Computed values

r²SCAN gives an O atom (bonded to 1 In, 1 Ga and 1 Zn; 2.88 Å from the defect) at an O vacancy holding two H (charge +2; as one H on metal and a hydroxyl; the missing O was bonded to 2 In, 1 Ga and 1 Zn; nearest metals Ga at 1.9 Å, Zn at 2.1 Å, In at 2.3 Å, In at 2.5 Å and Zn at 3.3 Å) in a-InGaZnO4 obtained at a quenching rate of 3 K ps⁻¹ (remark: not checked against measurements; a learned potential made the glass; without the cell's charged background, about 0.2 eV higher per unit of positive charge; with the core hole its sign may differ) an initial-state O 1s core-level shift (CLS) from the mean O binding energy in the defect-free film of 0.04 eV and an initial-state ΔBE(O 1s) vs. the same atom without the defect of 0.25 eV.

PBE0-D3(BJ)/SMD//B3LYP-D4 predicts that the aqueous cleavage of the Si-O bond of Si(OSiH3)2(SiH3)-OSiH3 (a cluster model of silicon's native oxide) by HF (3 further explicit waters, etchant at 1 mol/L, associative path) (remark: this method missed its lab check) has a free energy of activation ΔG_act (25 °C, max. rise from reactants or any prior minimum) of 62.3 kJ/mol and a log10 of the pseudo-first-order Eyring rate constant per bond in s⁻¹ at 25 °C and 1 mol/L etchant of 1.9.